formula & symmetry & functional & calculated smallest direct gap [eV] \\
\hline
YScNb2O8 & P1 & AM05 & 2.869 \\